Relaxed structures from a DFT study of an O vacancy near the interface of SiO2 on the polar faces of GaN

They can include metastable forms and reference structures, such as a clean host or a free molecule. Learned potentials proposed many of the starting structures, and made any amorphous part.

A reaction's end (Ga79H7N75O72Si33, net moment 1 μB), relaxed in r2SCAN:
266
Lattice="11.4786 0 0 -0.4415 11.4701 0 0.483 -0.349 25.1699" pbc="T T T"
N 2.286 8.86 0.419
N 8.444 7.216 0.503
N 4.579 11.126 0.58
N 9.366 4.195 0.68
N 6.238 4.894 0.726
N 3.211 5.745 0.693
N 0.103 6.49 0.697
N 5.399 8.025 0.664
N 1.871 0.474 0.83
N 0.995 3.48 0.829
N 10.692 9.573 0.807
N 7.704 10.368 0.824
N 10.299 1.201 0.888
N 7.183 1.937 0.876
N 4.096 2.734 0.946
Ga 1.866 7.069 1.25
Ga 10.24 7.745 1.244
Ga 4.059 9.359 1.201
Ga 3.703 0.894 1.334
Ga 11.107 4.749 1.349
Ga 8.002 5.443 1.261
Ga 7.183 8.562 1.316
Ga 1.01 10.101 1.306
Ga 6.742 0.127 1.372
Ga 8.961 2.443 1.423
Ga 2.748 4.008 1.418
Ga 4.985 6.215 1.355
Ga 0.548 1.717 1.488
Ga 5.867 3.198 1.508
Ga 9.438 10.9 1.477
N 8.044 5.499 3.244
N 1.883 7.048 3.227
N 10.235 7.779 3.227
N 4.078 9.321 3.195
N 6.738 0.127 3.327
N 3.663 0.895 3.308
N 2.751 3.983 3.348
N 11.13 4.728 3.303
N 4.974 6.26 3.294
N 7.176 8.542 3.263
N 1.004 10.074 3.262
N 0.566 1.685 3.404
N 8.936 2.443 3.37
N 5.855 3.197 3.417
N 9.401 10.851 3.396
Ga 1.896 0.382 3.947
Ga 3.203 5.774 3.932
Ga 0.105 6.527 3.89
Ga 8.491 7.264 3.927
Ga 5.4 8.053 3.908
Ga 2.335 8.817 3.907
Ga 10.722 9.544 3.93
Ga 4.529 11.083 3.94
Ga 10.27 1.174 4.01
Ga 7.176 1.907 3.999
Ga 4.071 2.685 3.981
Ga 0.987 3.481 3.984
Ga 9.359 4.242 3.953
Ga 6.3 5 3.972
Ga 7.621 10.32 3.959
N 1.877 0.377 5.895
N 7.162 1.915 5.933
N 4.068 2.69 5.924
N 0.987 3.464 5.914
N 9.356 4.238 5.901
N 6.291 4.995 5.918
N 3.219 5.758 5.876
N 0.113 6.521 5.859
N 8.491 7.27 5.888
N 5.416 8.045 5.877
N 2.34 8.817 5.863
N 10.724 9.551 5.878
N 7.624 10.317 5.91
N 4.533 11.084 5.897
N 10.267 1.158 5.951
Ga 3.64 0.89 6.527
Ga 0.573 1.67 6.543
Ga 8.927 2.446 6.536
Ga 2.75 3.987 6.541
Ga 11.132 4.732 6.514
Ga 1.895 7.029 6.488
Ga 10.255 7.786 6.527
Ga 0.999 10.065 6.535
Ga 9.399 10.816 6.541
Ga 6.743 0.123 6.552
Ga 5.841 3.209 6.557
Ga 8.041 5.502 6.586
Ga 4.973 6.268 6.56
Ga 7.176 8.543 6.56
Ga 4.1 9.305 6.551
N 1.919 7.023 8.417
N 6.756 0.125 8.499
N 3.627 0.888 8.463
N 0.58 1.668 8.495
N 8.915 2.44 8.465
N 5.827 3.21 8.504
N 2.73 3.996 8.48
N 11.122 4.715 8.456
N 4.982 6.263 8.523
N 10.248 7.784 8.481
N 7.188 8.546 8.527
N 4.116 9.3 8.518
N 0.997 10.054 8.494
N 9.42 10.802 8.495
N 8.024 5.493 8.55
Ga 10.252 1.157 9.031
Ga 0.149 6.513 8.992
Ga 1.888 0.362 9.147
Ga 7.154 1.928 9.126
Ga 4.033 2.688 9.097
Ga 0.979 3.472 9.125
Ga 9.361 4.205 9.134
Ga 2.325 8.781 9.108
Ga 4.529 11.128 9.104
Ga 6.254 4.97 9.233
Ga 3.212 5.758 9.168
Ga 8.498 7.27 9.193
Ga 5.449 8.019 9.193
Ga 10.737 9.531 9.194
Ga 7.654 10.333 9.171
N 10.234 1.164 10.934
N 0.218 6.508 10.864
N 3.971 2.695 10.982
N 4.521 11.146 11.05
N 1.835 0.345 11.126
N 7.131 1.932 11.064
N 0.919 3.462 11.138
N 9.351 4.185 11.081
N 3.226 5.757 11.097
N 2.362 8.789 11.059
N 7.719 10.359 11.119
N 6.215 4.954 11.242
N 8.499 7.254 11.178
N 5.474 8.041 11.223
N 10.78 9.454 11.236
Ga 4.121 9.354 11.439
Ga 0.494 1.626 11.485
Ga 11.101 4.83 11.595
Ga 10.338 7.583 11.649
Ga 6.748 0.147 11.688
Ga 8.909 2.387 11.687
Ga 5.723 3.108 11.705
Ga 9.516 10.869 11.72
Ga 2.738 3.971 11.782
Ga 8.011 5.435 11.779
Ga 1.894 6.996 11.76
Ga 1.084 10.038 11.842
Ga 3.645 0.97 11.892
Ga 4.913 6.263 11.941
Ga 7.258 8.612 11.882
O 10.655 6.002 13.077
O 10.724 0.026 13.317
O 5.13 2.239 13.257
H 2.651 3.995 13.309
H 1.699 7.016 13.283
O 8.886 1.945 13.449
O 6.053 11.188 13.42
O 8.181 5.339 13.58
O 1.686 9.887 13.618
O 7.423 8.935 13.693
O 4.783 6.414 13.786
Si 9.713 0.854 14.302
Si 9.612 5.569 14.259
Si 6.983 10.322 14.403
Si 5.008 2.53 14.823
O 8.259 11.198 14.934
O 6.094 3.71 15.045
O 10.111 4.234 15.009
O 3.261 8.15 15.033
Si 2.334 9.436 14.973
Si 3.974 6.663 15.15
H 3.507 10.612 15.159
O 3.539 2.985 15.328
O 2.79 5.547 15.337
O 9.659 6.822 15.301
O 10.563 1.649 15.449
O 5.333 1.178 15.699
O 0.983 3.497 15.696
O 5.95 10.131 15.693
Si 10.89 3.166 15.934
Si 2.485 4.059 15.924
O 7.436 5.833 16.137
Si 4.743 11.105 16.069
Si 6.838 4.321 16.32
O 1.497 9.658 16.296
Si 8.578 6.959 16.481
O 4.836 6.729 16.559
O 8.198 8.534 16.672
O 7.942 3.253 16.797
O 10.471 9.941 16.866
O 10.399 3.298 17.5
O 2.66 4.156 17.51
O 5.707 4.437 17.481
Si 0.452 9.659 17.534
Si 8.992 9.687 17.506
O 4.176 10.838 17.533
O 8.043 10.982 17.723
Si 5.311 5.947 17.931
O 9.176 6.528 17.924
Si 8.884 3.192 18.118
O 0.518 8.22 18.287
O 0.895 10.854 18.543
O 6.643 6.476 18.745
O 8.614 1.821 18.924
Si 2.752 4.91 18.917
Si 7.994 0.336 19.048
O 4.069 5.868 18.957
O 9.38 9.237 19.022
Si 4.851 -0.125 19.078
O 8.432 4.394 19.121
Si 8.183 6.003 19.1
O 6.393 0.333 19.155
O 1.457 5.851 19.16
O 3.955 1.204 19.29
Si 0.99 7.34 19.578
O 2.878 3.704 19.966
O 4.014 10.087 20.03
Si 1.171 -0.09 20.084
O 2.267 8.091 20.216
O 1.621 1.448 20.307
Si 3.098 2.15 20.31
Si 9.423 10.127 20.385
O 8.107 11.061 20.382
O 8.622 6.648 20.502
O 10.665 11.155 20.486
O 11.247 7.163 20.643
Si 2.852 9.407 20.955
O 1.659 10.496 21.058
Si 9.801 7.388 21.328
O 9.518 8.975 21.495
O 3.95 2.227 21.673
O 5.343 0.056 22.308
O 3.233 8.949 22.465
Si 4.824 1.489 22.8
O 9.695 6.775 22.846
O 5.724 8.964 23.375
O 4.919 4.482 23.478
O 11.062 4.582 23.516
O 2.323 5.048 23.533
O 1.119 7.645 23.481
O 6.04 2.247 23.564
O 9.765 2.232 23.593
O 8.361 4.425 23.604
O 6.974 6.569 23.633
O 1.108 1.19 23.701
O 7.776 -0.244 23.774
O 4.271 6.918 23.776
O 8.31 8.641 23.81
Si 2.275 8.704 23.778
Ga 5.588 10.704 23.759
O 9.899 10.66 23.803
O 3.686 1.03 23.929
Ga 0.754 5.896 23.912
Si 8.527 7.057 23.938
O 1.619 10.201 23.858
Si 9.784 3.771 24.026
Ga 6.601 4.019 23.953
Ga 10.844 0.9 24.089
Si 3.772 5.389 24.067
Si 5.731 7.566 24.064
Si 2.295 0.28 24.242
Si 8.433 10.176 24.226
H 7.637 1.555 25.02
H 1.485 3.078 24.975
H 11.121 9.344 24.96
H 4.663 2.413 25.102

A reaction's end (Ga79H7N75O72Si33, net moment 1 μB), relaxed in r2SCAN under constraints:
266
Lattice="11.4786 0 0 -0.4415 11.4701 0 0.483 -0.349 25.1699" pbc="T T T"
N 2.28 8.853 0.427
N 8.44 7.208 0.503
N 4.573 11.118 0.585
N 9.362 4.188 0.684
N 6.232 4.887 0.733
N 3.205 5.737 0.7
N 0.099 6.484 0.703
N 5.393 8.019 0.669
N 1.867 0.466 0.834
N 0.99 3.473 0.836
N 10.688 9.568 0.813
N 7.7 10.362 0.827
N 10.295 1.194 0.893
N 7.177 1.931 0.883
N 4.09 2.727 0.953
Ga 4.054 9.353 1.21
Ga 3.698 0.888 1.343
Ga 7.997 5.437 1.265
Ga 1.861 7.062 1.26
Ga 10.235 7.739 1.25
Ga 7.179 8.556 1.319
Ga 1.005 10.095 1.316
Ga 6.737 0.12 1.377
Ga 8.956 2.437 1.429
Ga 2.743 4.001 1.429
Ga 11.102 4.742 1.356
Ga 4.979 6.209 1.362
Ga 0.544 1.709 1.495
Ga 5.86 3.191 1.516
Ga 9.433 10.894 1.486
N 8.039 5.496 3.247
N 1.877 7.045 3.234
N 10.23 7.775 3.233
N 4.071 9.318 3.202
N 6.731 0.122 3.33
N 3.657 0.891 3.316
N 11.125 4.724 3.308
N 4.966 6.256 3.297
N 7.17 8.538 3.265
N 1 10.071 3.268
N 0.562 1.679 3.41
N 8.931 2.439 3.377
N 5.847 3.192 3.426
N 2.745 3.978 3.357
N 9.396 10.846 3.404
Ga 3.197 5.771 3.942
Ga 0.1 6.522 3.899
Ga 8.485 7.262 3.931
Ga 5.393 8.049 3.913
Ga 2.328 8.814 3.918
Ga 10.72 9.54 3.94
Ga 4.522 11.08 3.95
Ga 1.892 0.377 3.959
Ga 10.266 1.17 4.018
Ga 7.169 1.901 4.003
Ga 4.063 2.679 3.996
Ga 0.979 3.476 3.991
Ga 9.354 4.241 3.959
Ga 6.294 4.998 3.975
Ga 7.614 10.315 3.964
N 1.875 0.374 5.908
N 7.154 1.911 5.935
N 4.058 2.687 5.942
N 0.978 3.458 5.919
N 9.352 4.24 5.905
N 6.284 4.998 5.918
N 3.211 5.757 5.883
N 0.108 6.516 5.867
N 8.484 7.271 5.89
N 5.407 8.043 5.875
N 2.331 8.82 5.87
N 10.726 9.55 5.888
N 7.615 10.317 5.913
N 4.526 11.084 5.905
N 10.264 1.158 5.96
Ga 8.918 2.447 6.533
Ga 2.732 3.99 6.549
Ga 11.129 4.727 6.527
Ga 1.89 7.034 6.501
Ga 10.25 7.783 6.529
Ga 9.393 10.812 6.537
Ga 6.733 0.121 6.561
Ga 3.635 0.883 6.551
Ga 0.574 1.666 6.555
Ga 5.838 3.212 6.551
Ga 8.033 5.504 6.586
Ga 4.965 6.27 6.571
Ga 7.163 8.541 6.567
Ga 4.093 9.302 6.559
Ga 0.999 10.068 6.562
N 1.916 7.036 8.424
N 6.745 0.125 8.51
N 3.627 0.883 8.5
N 0.583 1.659 8.51
N 8.901 2.446 8.459
N 5.826 3.22 8.498
N 2.702 3.997 8.489
N 11.123 4.705 8.47
N 8.014 5.497 8.548
N 4.971 6.267 8.527
N 10.244 7.782 8.48
N 7.173 8.546 8.527
N 4.11 9.298 8.506
N 1.001 10.069 8.53
N 9.416 10.8 8.485
Ga 10.245 1.162 9.005
Ga 0.151 6.514 8.994
Ga 7.143 1.931 9.123
Ga 4.032 2.713 9.051
Ga 9.354 4.213 9.127
Ga 4.528 11.084 9.133
Ga 1.879 0.372 9.19
Ga 0.96 3.449 9.176
Ga 6.243 4.982 9.235
Ga 3.201 5.763 9.171
Ga 8.488 7.274 9.187
Ga 5.421 8.035 9.235
Ga 2.345 8.788 9.161
Ga 10.733 9.529 9.186
Ga 7.65 10.329 9.155
N 10.211 1.174 10.885
N 3.966 2.743 10.945
N 0.213 6.507 10.861
N 7.115 1.945 11.072
N 9.342 4.198 11.07
N 3.216 5.745 11.097
N 2.367 8.784 11.075
N 7.715 10.359 11.11
N 4.527 11.128 11.079
N 0.888 3.416 11.203
N 8.502 7.254 11.167
N 5.471 8.036 11.204
N 10.766 9.478 11.226
N 1.89 0.375 11.251
N 6.202 4.943 11.254
Ga 3.712 0.99 11.603
Ga 11.094 4.832 11.596
Ga 10.337 7.59 11.642
Ga 6.753 0.145 11.674
Ga 0.418 1.56 11.681
Ga 8.903 2.406 11.656
Ga 5.707 3.108 11.707
Ga 9.518 10.893 11.651
Ga 2.704 3.989 11.789
Ga 8.002 5.441 11.768
Ga 1.894 7.006 11.766
Ga 7.234 8.594 11.842
Ga 4.906 6.287 11.934
Ga 4.103 9.329 11.866
Ga 1.089 9.989 11.873
O 10.64 6.025 13.062
O 10.961 0.334 13.178
O 4.929 2.103 13.222
H 2.704 3.923 13.318
H 1.702 6.909 13.281
O 8.952 2.019 13.437
O 6.677 -0.109 13.455
O 8.175 5.333 13.57
O 7.436 8.952 13.649
O 1.33 9.717 13.673
O 4.779 6.402 13.783
Si 9.845 0.953 14.24
Si 9.604 5.595 14.242
Si 7.135 10.375 14.331
Si 4.973 2.509 14.783
O 8.518 11.146 14.769
O 6.094 3.675 14.919
Si 2.294 9.465 14.914
H 3.308 10.599 14.85
O 10.118 4.276 15.008
O 3.16 8.115 15.007
Si 3.942 6.693 15.124
O 2.823 5.513 15.345
O 9.638 6.855 15.274
O 3.536 2.938 15.368
O 10.595 1.697 15.47
O 5.424 1.228 15.732
O 0.988 3.523 15.687
O 6.157 10.219 15.693
Si 10.898 3.223 15.94
Si 2.495 4.05 15.94
O 7.412 5.851 16.075
Si 6.812 4.334 16.212
Si 5.059 11.21 16.215
O 1.531 9.655 16.317
O 4.821 6.794 16.532
Si 8.557 6.971 16.451
O 7.912 3.279 16.746
O 8.202 8.55 16.671
O 10.488 9.946 16.887
O 5.652 4.458 17.344
O 10.375 3.356 17.491
O 2.632 4.124 17.529
Si 0.485 9.648 17.527
Si 9.012 9.687 17.511
O 4.315 10.83 17.549
O 8.054 10.991 17.717
Si 5.29 5.96 17.864
O 9.15 6.514 17.888
Si 8.852 3.223 18.076
O 0.513 8.212 18.298
O 0.924 10.837 18.555
O 6.62 6.466 18.694
O 8.614 1.843 18.876
Si 2.755 4.901 18.92
O 4.07 5.857 18.915
O 9.369 9.236 19.031
Si 4.894 -0.137 19.131
Si 8.033 0.352 19.054
O 8.381 4.397 19.098
Si 8.155 6.007 19.07
O 6.431 0.343 19.192
O 1.466 5.843 19.185
O 3.976 1.177 19.303
Si 0.984 7.334 19.586
O 2.914 3.7 19.973
O 4.047 10.052 20.036
Si 1.202 -0.096 20.085
O 2.254 8.095 20.234
O 1.632 1.452 20.292
Si 3.112 2.144 20.313
Si 9.447 10.123 20.395
O 8.158 11.098 20.387
O 8.601 6.656 20.469
O 10.706 11.126 20.506
O 11.232 7.15 20.641
Si 2.866 9.397 20.97
O 1.715 10.527 21.07
Si 9.781 7.375 21.316
O 9.508 8.964 21.497
O 3.958 2.213 21.678
O 5.343 0.044 22.311
O 3.238 8.937 22.48
Si 4.826 1.475 22.81
O 9.667 6.755 22.828
O 5.723 8.954 23.377
O 4.912 4.466 23.488
O 11.052 4.582 23.52
O 2.318 5.037 23.538
O 1.116 7.636 23.485
O 6.041 2.234 23.572
O 9.767 2.226 23.595
O 8.353 4.412 23.609
O 6.966 6.56 23.638
O 1.107 1.181 23.704
O 7.772 -0.254 23.775
O 4.266 6.905 23.782
O 8.311 8.633 23.813
Si 2.271 8.695 23.789
Ga 5.585 10.691 23.768
O 9.895 10.655 23.803
O 3.684 1.017 23.933
Ga 0.752 5.888 23.92
Si 8.519 7.048 23.938
O 1.614 10.191 23.861
Si 9.779 3.764 24.032
Ga 6.595 4.008 23.963
Ga 10.841 0.894 24.096
Si 3.766 5.377 24.076
Si 5.725 7.557 24.071
Si 2.291 0.271 24.247
Si 8.431 10.169 24.23
H 7.631 1.551 25.027
H 1.482 3.07 24.982
H 11.117 9.339 24.966
H 4.654 2.407 25.109

A reaction's end (Ga79H7N75O72Si33, net moment 1 μB), relaxed in r2SCAN:
266
Lattice="11.4786 0 0 -0.4415 11.4701 0 0.483 -0.349 25.1699" pbc="T T T"
N 2.292 8.868 0.427
N 8.454 7.223 0.507
N 4.589 11.136 0.588
N 9.377 4.202 0.689
N 6.246 4.903 0.732
N 3.218 5.754 0.706
N 0.111 6.498 0.711
N 5.407 8.037 0.673
N 1.883 0.484 0.838
N 1.006 3.49 0.84
N 10.704 9.586 0.817
N 7.717 10.379 0.83
N 10.311 1.208 0.895
N 7.195 1.947 0.883
N 4.108 2.745 0.955
Ga 4.068 9.37 1.208
Ga 3.715 0.906 1.343
Ga 8.011 5.452 1.266
Ga 1.875 7.08 1.26
Ga 10.25 7.757 1.252
Ga 7.194 8.573 1.321
Ga 1.022 10.113 1.318
Ga 6.754 0.136 1.377
Ga 8.974 2.452 1.431
Ga 2.76 4.017 1.431
Ga 11.117 4.758 1.361
Ga 4.995 6.226 1.361
Ga 0.559 1.726 1.497
Ga 5.879 3.208 1.517
Ga 9.449 10.911 1.49
N 8.06 5.516 3.249
N 1.897 7.068 3.235
N 10.25 7.798 3.236
N 4.091 9.339 3.202
N 6.754 0.143 3.332
N 3.678 0.912 3.318
N 11.145 4.744 3.315
N 4.988 6.277 3.298
N 7.191 8.559 3.268
N 1.019 10.093 3.272
N 0.582 1.7 3.413
N 8.953 2.458 3.38
N 5.872 3.212 3.427
N 2.766 4 3.361
N 9.417 10.868 3.409
Ga 3.218 5.796 3.937
Ga 0.12 6.546 3.898
Ga 8.506 7.282 3.934
Ga 5.415 8.071 3.912
Ga 2.349 8.837 3.919
Ga 10.74 9.562 3.944
Ga 4.546 11.1 3.948
Ga 1.913 0.4 3.96
Ga 10.288 1.191 4.023
Ga 7.193 1.921 4.006
Ga 4.087 2.701 3.992
Ga 1 3.496 3.994
Ga 9.373 4.259 3.962
Ga 6.316 5.02 3.976
Ga 7.636 10.336 3.969
N 1.9 0.403 5.912
N 7.185 1.934 5.94
N 4.089 2.713 5.938
N 1.002 3.483 5.926
N 9.374 4.259 5.911
N 6.311 5.023 5.92
N 3.236 5.79 5.878
N 0.132 6.546 5.866
N 8.509 7.294 5.894
N 5.434 8.069 5.875
N 2.356 8.847 5.871
N 10.75 9.578 5.894
N 7.643 10.341 5.919
N 4.554 11.108 5.903
N 10.292 1.181 5.967
Ga 3.666 0.91 6.541
Ga 8.948 2.466 6.547
Ga 2.766 4.02 6.533
Ga 11.149 4.759 6.519
Ga 1.914 7.062 6.5
Ga 10.274 7.811 6.532
Ga 6.761 0.144 6.566
Ga 0.598 1.691 6.563
Ga 5.87 3.236 6.55
Ga 8.059 5.527 6.591
Ga 4.992 6.298 6.568
Ga 7.189 8.565 6.57
Ga 4.12 9.328 6.559
Ga 1.025 10.094 6.562
Ga 9.419 10.839 6.551
N 1.939 7.07 8.425
N 6.777 0.15 8.514
N 3.666 0.917 8.486
N 0.613 1.693 8.53
N 8.94 2.458 8.48
N 5.866 3.245 8.497
N 2.747 4.039 8.469
N 11.142 4.747 8.46
N 5.002 6.298 8.525
N 10.269 7.817 8.484
N 7.202 8.572 8.529
N 4.139 9.327 8.506
N 1.032 10.103 8.53
N 9.446 10.832 8.503
N 8.047 5.519 8.557
Ga 10.276 1.18 9.049
Ga 4.068 2.745 9.038
Ga 0.172 6.55 8.997
Ga 7.174 1.951 9.136
Ga 1.003 3.514 9.123
Ga 9.383 4.228 9.138
Ga 4.558 11.115 9.137
Ga 1.936 0.401 9.172
Ga 6.27 5.01 9.23
Ga 3.232 5.805 9.164
Ga 8.514 7.303 9.191
Ga 5.451 8.065 9.238
Ga 2.376 8.822 9.161
Ga 10.765 9.562 9.198
Ga 7.678 10.352 9.169
N 4.003 2.789 10.924
N 0.231 6.539 10.868
N 10.283 1.185 10.959
N 7.15 1.962 11.089
N 0.948 3.509 11.135
N 9.374 4.197 11.082
N 3.241 5.805 11.093
N 2.394 8.834 11.077
N 7.743 10.38 11.113
N 4.551 11.162 11.069
N 6.225 4.973 11.249
N 8.528 7.279 11.177
N 5.498 8.065 11.207
N 10.812 9.501 11.225
N 1.951 0.43 11.252
Ga 0.536 1.681 11.481
Ga 11.117 4.865 11.596
Ga 10.361 7.627 11.635
Ga 6.782 0.155 11.691
Ga 3.785 1.05 11.665
Ga 8.939 2.408 11.713
Ga 5.74 3.134 11.69
Ga 9.53 10.881 11.732
Ga 2.755 4.045 11.765
Ga 8.03 5.458 11.757
Ga 1.913 7.058 11.756
Ga 4.933 6.321 11.936
Ga 7.255 8.624 11.864
Ga 4.138 9.373 11.868
Ga 1.123 10.049 11.86
O 10.666 5.988 13.089
O 4.86 2.042 13.181
O 10.705 -0.021 13.346
H 2.716 3.961 13.289
H 1.679 7.014 13.274
O 6.578 -0.171 13.445
O 8.891 1.914 13.46
O 8.176 5.304 13.552
O 7.42 8.96 13.671
O 1.564 9.92 13.672
O 4.755 6.387 13.788
Si 9.602 5.537 14.24
Si 9.701 0.815 14.324
Si 6.983 10.333 14.404
Si 4.897 2.404 14.769
O 6.043 3.554 14.909
O 10.068 4.191 14.987
Si 2.271 9.395 14.971
O 8.259 11.172 14.99
Si 3.925 6.631 15.139
O 3.15 8.082 15.051
H 3.473 10.537 15.15
O 3.462 2.906 15.305
O 2.774 5.481 15.331
O 9.616 6.78 15.291
O 10.554 1.61 15.464
O 5.245 1.096 15.681
O 0.932 3.477 15.675
O 5.917 10.088 15.658
Si 10.846 3.137 15.926
Si 2.439 4.006 15.916
O 7.369 5.754 16.055
Si 4.692 11.02 16.061
Si 6.764 4.235 16.195
O 1.463 9.636 16.314
Si 8.506 6.879 16.447
O 4.787 6.719 16.547
O 7.867 3.193 16.736
O 8.134 8.453 16.666
O 10.418 9.867 16.856
O 5.604 4.373 17.326
O 10.327 3.275 17.479
O 2.603 4.07 17.502
Si 0.402 9.614 17.533
Si 8.937 9.608 17.489
O 4.14 10.76 17.531
O 7.97 10.889 17.71
Si 5.256 5.868 17.872
O 9.105 6.423 17.881
Si 8.805 3.129 18.067
O 0.489 8.179 18.292
O 0.826 10.818 18.541
O 6.587 6.365 18.702
O 8.558 1.747 18.856
Si 2.701 4.837 18.903
O 4.035 5.766 18.922
Si 7.937 0.267 19.021
O 9.332 9.171 19.008
Si 4.8 -0.184 19.072
O 6.339 0.283 19.148
O 8.346 4.303 19.098
O 1.418 5.795 19.139
Si 8.125 5.912 19.073
O 3.898 1.142 19.28
Si 0.957 7.283 19.572
O 2.807 3.637 19.96
O 3.968 10.035 20.032
Si 1.117 -0.154 20.091
O 2.244 8.009 20.224
O 1.586 1.373 20.345
Si 3.057 2.089 20.313
Si 9.369 10.069 20.368
O 8.057 11.009 20.36
O 8.585 6.569 20.466
O 10.611 11.095 20.491
O 11.207 7.11 20.63
Si 2.811 9.34 20.951
O 1.595 10.402 21.047
Si 9.751 7.328 21.299
O 9.451 8.912 21.472
O 3.942 2.196 21.654
O 5.336 0.046 22.317
O 3.218 8.911 22.462
Si 4.825 1.486 22.795
O 9.659 6.742 22.827
O 5.723 8.969 23.381
O 6.048 2.248 23.545
O 4.914 4.474 23.494
O 11.064 4.591 23.525
O 2.324 5.061 23.544
O 1.097 7.661 23.508
O 9.777 2.235 23.603
O 8.362 4.417 23.616
O 6.973 6.572 23.644
O 1.118 1.197 23.71
O 7.786 -0.242 23.777
O 4.278 6.917 23.788
O 8.32 8.643 23.821
Si 2.271 8.706 23.788
Ga 5.598 10.709 23.766
O 9.91 10.662 23.802
O 3.693 1.051 23.939
Ga 0.755 5.904 23.926
Si 8.526 7.058 23.942
O 1.644 10.215 23.859
Si 9.79 3.774 24.036
Ga 6.602 4.016 23.957
Ga 10.854 0.902 24.096
Si 3.774 5.393 24.081
Si 5.734 7.572 24.074
Si 8.445 10.18 24.231
Si 2.308 0.293 24.252
H 7.653 1.567 25.027
H 1.497 3.088 24.987
H 11.131 9.356 24.97
H 4.667 2.423 25.11
